Calculations on GaN (wurtzite), O content 6.25% of anion sites, compensating cation vacancies 2.08% of cation sites (stress-free, Ga47N45O3 cell, single domain) with r2SCAN (remark: not checked against measurements) yield a piezoelectric constant e33 of 0.70 C/m², a piezoelectric constant e31 of -0.44 C/m², a piezoelectric constant e15 of -0.30 C/m² and a piezoelectric constant e31,f of a clamped film of -0.61 C/m².
With harmonic transition-state theory on r2SCAN+rVV10//rev-vdW-DF2, we obtain for the reaction AlH2* → AlH* + H* on Al-terminated Al3Ta(110) (remark: the same calculation in rev-vdW-DF2 missed its lab check on barriers; the saddle has no imaginary mode on a rigid slab) a log10 of the forward rate constant in s⁻¹ (200 °C) of 5.2, a log10 of the forward rate constant in s⁻¹ (300 °C) of 6.6 and a log10 of the forward rate constant in s⁻¹ (400 °C) of 7.6.
With r2SCAN on HSE06 geometries, we obtain for the $\mathrm{Vac_{Ge}}$–$\mathrm{Vac_{O}}$ pair in rutile GeO$_{2}$ (charge -1, spin 1/2, about Cs symmetry, nucleus: Ge with 6 O at 1.74 to 1.96 Å, 1.91 Å from the atom with the most spin) (remark: the isotropic part lacks core polarization) an isotropic ⁷³Ge hyperfine coupling a of 10.7 MHz and an axial ⁷³Ge hyperfine coupling b (A∥ = a + 2b) of 0.34 MHz.
Calculations on an O atom (bonded to 1 Nb at 2.04 Å and 3 Mo at 2.09 to 2.16 Å; bonded to the added Nb; 1.3 Å outside the electrode's outer plane) at Nb on Al's site (2.1 Å into the amorphous Al2O3 from the electrode's outer plane) in a stack of Mo(110)/a-Al$_{2}$O$_{3}$/Mo(110) stack with 6.2 extra O atoms per nm² with LAK ΔSCF on r2SCAN geometries (remark: atoms' shifts narrowly missed their lab check; one small model of the interface; the stack has a lower, rebuilt form; the oxide's binding energies are probably too high) yield a core-level O 1s binding energy (from the Fermi level, calibrated to one measured line) of 530.83 eV.
With ωB97M-V/SMD//B3LYP-D4, we obtain for the Si–F bond-breaking reaction in the aqueous acid hydrolysis of Si(OH)$_{2}$F-F by H$_{3}$O⁺ (3 further explicit waters, etchant at 1 mol/L, associative path) (remark: this method missed its lab check; probably too high, as the hydronium must stay beside the bond) a Gibbs energy barrier at 25 °C (largest rise from the reactants or any minimum reached first) of 90.6 kJ/mol, a log10 of the Eyring rate per bond in s⁻¹ (25 °C, 1 mol/L of etchant) of -3.1 and a log10 of the second-order Eyring rate constant per bond in L mol⁻¹ s⁻¹ (25 °C, dilute limit) of -3.1.
Calculations on SiH3(NMe2) adsorbed on hydroxylated β-Ga2O3(010), with 5.8 terminal OH and 5.8 bridging OH per nm² (coverage 0.73 per nm², intact) with rev-vdW-DF2//r2SCAN+rVV10 (remark: not checked against measurements) yield an adsorption energy (negative if bound) of -0.66 eV.
Calculations on a $\mathrm{Ga_{Mo}}$ center in molybdenite (MoS$_{2}$) (space group P6$_{3}$/mmc, no. 194) with DD-RSH-CAM (remark: a lower state may be missing; this method missed its lab check) yield a transition level above valence band (-1/-2) of 0.91 eV and a transition level below conduction band (-1/-2) of 0.55 eV.
Calculations on the protonolysis reaction TaBr$_{5}$(g) + CH$_{3}$OH(g) → Ta(CH$_{3}$O)Br$_{4}$(g) + HBr(g) with PBE0-D3(BJ)//ωB97X-D3(BJ) (remark: the same calculation in ωB97M-V missed its lab check on activation energies) yield an activation enthalpy at 298 K (from separated reactants, singlet path) of -10.1 kJ/mol.